According to DFT-LDA, Bi2Sb2S3Te3 in No. 8 has a hole mass (harmonic mean over directions) of 0.188 m_e.
At the rev-vdW-DF2 level, a sheet of ZrMoSe2Te2 in Pm (2 layers) shows a work function of 5.01 eV.
At the GGA-PBEsol level, a neutral Ge-on-Si antisite (next to 4 Ge, 3 Nb, 1 Si and 2 W) in NbWGeSi3 in Pm (24-atom cell, from the pure elements) shows a formation energy of 0.48 eV.
According to PET-OMAD-S (machine-learned potential), the (111) surface of LaB6 in No. 221 (4.8 Å slab) has a surface energy of 1.57 J/m2.
According to GGA-PBEsol, the (110) surface of Y2ScInN4 in No. 99 (7.1 Å slab) has a surface energy of 1.02 J/m2.
At the GGA-PBEsol level, a neutral Ge vacancy (next to 2 Ge and 2 Si) in Ge7Si5 in P1 (36-atom cell, Ge-rich) shows a formation energy of 3.01 eV.
According to GGA-PBEsol, a neutral Sn vacancy in K2SnO3 in Pnma (24-atom cell, from the pure elements) has a formation energy of 8.00 eV.
At the DFT-LDA level, LaScTa2O8 in No. 5 shows an elastic Debye temperature of 389.1 K.
At the WC level, CsRbPdBr3Cl3 in No. 5 (remark: doubtful: it includes the strain energy of another functional's geometry) shows a formation energy of -1.20 eV/atom.
According to RPBE, a neutral Va_O center (next to 1 W) in WO3 in No. 129 (32-atom supercell, W-rich conditions) (remark: doubtful: it includes the strain energy of another functional's geometry) has a formation energy of 0.86 eV.
According to GGA-PBEsol, SiGe7 in No. 215 has a transverse speed of sound in a polycrystal of 3.196 km/s and an elastic Debye temperature of 373.0 K.
At the GGA-PBEsol level, Li2AgNbS4 in P-42m shows a formation energy of -0.92 eV/atom.
According to GGA-PBE, the (11-20) surface of ScAlN2 in No. 156 (5.0 Å slab) has a calculated band gap of 1.82 eV.
At the GGA-PBE level, the (001) surface of C38-type MnAlGe (11.7 Å slab) shows a net magnetic moment of 0.71 μB/atom.
According to rSCAN, the (11-20) surface of wurtzite GaP (9.6 Å slab) has an electron affinity of 3.91 eV. When GaP (cubic, F-43m) is measured, the electron affinity is 4 eV.
At the r²SCAN level, Ni2Pt4Ge3 in No. 38 shows a density of states within about 0.4 eV of the Fermi level of 0.305 states/eV per atom.
According to DFT-LDA, the (001) surface of α-cristobalite SiO2 in P41212 (7.1 Å film) has an electron affinity of 4.93 eV. In the lab, SiO2 (phase not stated) shows an electron affinity of 0.9 eV.
According to DFT-LDA, an ultrathin sheet of HfSSe in No. 10 (3-layer stack) has an electron affinity of 5.50 eV.
According to HSE06@PBE, the (100) surface of MgZnO2 in No. 31 (4.9 Å slab) has an electron affinity of 3.15 eV.
At the PET-OMat-S+D3(BJ) (machine-learned potential) level, an ultrathin sheet of ZrSnS4 in No. 10 (2-layer stack) shows a cleavage energy of 0.38 J/m2.
At the GGA-PBE level, WMoN2 in No. 194 (with +0.75% equibiaxial strain parallel to (0001) in the ordered crystal's frame) shows a density of states within about 0.4 eV of the Fermi level of 0.426 states/eV per atom.
At the MACE-MPA-0 (machine-learned potential) level, the (100) surface of D022 TiAl3 (5.8 Å slab) shows a surface energy of 1.74 J/m2.
According to GGA-PBE, a neutral Sb_Ga center (site 4 of 4) in InGa4AlSb6 in No. 156 (cell size N_atoms = 36) has a mean outward shift of the defect site's first shell of neighbours of 0.250 Å and a largest shift of a host atom of 0.257 Å.
At the MACE-MPA-0+D3(BJ) (machine-learned potential) level, the (110) surface of Mg3Zn2O5 in No. 139 (6.4 Å slab) shows a surface energy of 1.17 J/m2.
According to GGA-PBEsol, LuYO3 in No. 10 has a hole mass (harmonic mean over directions) of 0.867 m_e.
At the HSE level, a (100)-oriented slab of LaZnSbO (~8 Å thick, indexed on the ordered crystal's axes, outermost Sb replaced by Bi) shows a calculated band gap of 0.87 eV.
At the GGA-PBE level, an As_S center in ZnS in No. 36 (biaxial ε∥ = -1% on (10-10), 25% As) shows a calculated widest gap near the Fermi level of 0.511 eV and a calculated gap between filled and empty levels of 0.000 eV. As measured, undoped ZnS (cubic, F-43m) has a band gap of 3.68 eV (298 K).
According to GGA-PBEsol, a S_N center (site 4 of 4) in α-Si3N4 in No. 159 (1 of 16 replaced) (remark: doubtful: the moment doesn't fit the electron count, so bands are partly filled on this k-mesh) has a net spin moment of the cell of 0.722 μB and a largest spin moment on one atom of 0.046 μB.
According to GGA-PBE, the (10-10) surface of CoTe in No. 194 (13.3 Å slab) has a density of states within about 0.2 eV of the Fermi level of 0.800 states/eV per atom.
According to r²SCAN, the (111) surface of fcc Co (8.1 Å slab) has a surface energy of 2.41 J/m2. Experimentally, Co (Fm-3m) has a mean surface energy of 2.282 J/m² (high temperature, near melting point).
According to DFT-LDA, an ultrathin sheet of CrSBr in No. 59 (1L) has an ionization energy of 5.88 eV.
At the MACE-MPA-0 (machine-learned potential) level, GdSc2InO6 in No. 164 shows a formation energy of -3.04 eV/atom.